Crystal  System  Functional  Remark  Result
a free-standing (111) film of 3 cation layers cut from monoclinic (P21/c) Hf0.5Zr0.5O2  Hf and Zr in alternate planes, in-plane lattice relaxed, with areas as cut, bare  r2SCAN+rVV10  not checked against measurements  bond length averaged over cation layer 1 as counted from each of the two surfaces 2.093 Å; bond length averaged over cation layer 2 as counted from each of the two surfaces 2.111 Å
t-HfO₂ (100) slab in vacuum (P42/nmc, 8 cation layers)  NH₃ adsorbed on both surfaces at 3 per 37 Å² each, indexed to lattice parameters 3.6, 3.6 and 5.2 Å  r2SCAN+rVV10  not checked against measurements; some molecules are loosely bound and turn easily; sensitive to the arrangement of H  mean cation–anion bond length in cation layer 1 (numbered from the higher-vacuum-level side) 2.130 Å; mean cation–anion bond length in cation layer 2 (numbered from the higher-vacuum-level side) 2.153 Å; mean cation–anion bond length in cation layer 3 (numbered from the higher-vacuum-level side) 2.146 Å; mean cation–anion bond length in cation layer 4 (numbered from the higher-vacuum-level side) 2.144 Å; mean cation–anion bond length in cation layer 5 (numbered from the higher-vacuum-level side) 2.145 Å; mean cation–anion bond length in cation layer 6 (numbered from the higher-vacuum-level side) 2.138 Å
unsupported (011) nanosheet comprising 12 cationic layers of orthorhombic Pca21-ZrO₂  polar axis: c, adsorbates: none, face labels: as-cut polarization  r2SCAN+rVV10  not checked against measurements; the film left that phase as it relaxed, and what it became depends on the search  bond length averaged over cation layer 1 counting inward from the face toward which the polarization points 2.118 Å; bond length averaged over cation layer 2 counting inward from the face toward which the polarization points 2.145 Å; bond length averaged over cation layer 3 counting inward from the face toward which the polarization points 2.123 Å; bond length averaged over cation layer 4 counting inward from the face toward which the polarization points 2.135 Å; bond length averaged over cation layer 5 counting inward from the face toward which the polarization points 2.128 Å; bond length averaged over cation layer 6 counting inward from the face toward which the polarization points 2.131 Å